First-principles data

optB88-vdW//r2SCAN+rVV10 gives the reaction Ti(NMe2)4 → Ti(NMe2)3* + NMe2* (Ti(NMe2)4 = tetrakis(dimethylamido)titanium) at a full inhibitor layer of aniline (bound by aniline → C6H6N* + ½ H2; 1.9 per nm²) on clean Ru(0001) (A = 1.57 nm² per cell) (remark: not checked against measurements; from a constrained structure, not a true saddle) an ETS relative to the separated reactants of 0.51 eV, an activation energy from the adsorbed state of 1.61 eV and a ΔETS, inhibited minus uninhibited surface, each at its best site of 2.79 eV.

rev-vdW-DF2//r2SCAN+rVV10 gives the reaction N-H* + Hf(NEtMe)4 → N-Hf(NEtMe)3* + HNEtMe (Hf(NEtMe)4 = tetrakis(ethylmethylamido)hafnium) at a full inhibitor layer of acetylacetone (enol) (bound by Hacac + NH2* → C5H7O2* + NH3; 3.4 per nm²), less one molecule per cell, on amorphous Si3N4 surface with 4.3 NH2 nm⁻² and 4.3 NH nm⁻² (A = 1.16 nm² per cell) (remark: not checked against measurements; from a constrained structure, not a true saddle; its edge-sharing tetrahedra may be unusually reactive; one patch of a glass that a learned potential made; the slab has a lower form) an ETS relative to the separated reactants of 1.69 eV and a ΔETS, inhibited minus uninhibited surface, each at its best site of 2.27 eV.

HSE06-D3(BJ)//r2SCAN+rVV10 predicts that the reaction [C4H6O2]H* + RuO4 → [C4H6O2]ORuO2(OH)* at a full inhibitor layer of butanoic acid (bound by nPrCOOH + OH* → C4H7O2* + H2O; 0.7 per nm²) on SiOCH, modeled as methylated amorphous SiO2 with 2.8 Si-CH3 and 1.4 OH per nm² (A = 1.45 nm² per cell) (remark: not checked against measurements; its electronic state is in doubt; one patch of a glass that a learned potential made; the slab may have a lower form) has an ETS relative to the separated reactants of 0.55 eV and an activation energy from the adsorbed state of 1.02 eV.

optB88-vdW//r2SCAN+rVV10 predicts that the reaction [S]* + Ru(tmm)(CO)3 → [S]Ru(tmm)(CO)2* + CO (Ru(tmm)(CO)3 = tricarbonyl(trimethylenemethane)ruthenium) at a full inhibitor layer of butanethiol (bound by BuSH → C4H9* + S* + ½ H2; 2.7 per nm²) on bare W(110) (1.48 nm² cell) (remark: not checked against measurements; from a constrained structure, not a true saddle) has an ETS relative to the separated reactants of 0.41 eV and an activation energy from the adsorbed state of 1.14 eV.

r2SCAN+rVV10 gives the reaction Mo(CO)6 → Mo(CO)5* + CO at a full inhibitor layer of butylphosphonic acid (bound by BuPO3H2 + OH* → PC4H10O3* + H2O; 5.4 per nm²) on amorphous Al2O3 with 7.2 OH per nm² (1.11 nm² cell) (remark: not checked against measurements; a structure isn't fully relaxed; from a constrained structure, not a true saddle; one patch of a glass that a learned potential made; the reference layer relaxed to a lower form; the slab has a lower form) an ETS relative to the separated reactants of 11.55 eV and an activation energy from the adsorbed state of 12.03 eV.

r2SCAN+rVV10 predicts that the reaction [C5H9O2]* + HfCl4 → Cl* + [C5H9O2]HfCl3* at a full inhibitor layer of pivalic acid (bound by tBuCOOH → C5H9O2* + ½ H2; 3.4 per nm²) on clean Cu(111) (A = 1.48 nm² per cell) (remark: not checked against measurements; the top may be a constrained point on the way into the layer) has an ETS relative to the separated reactants of 0.15 eV.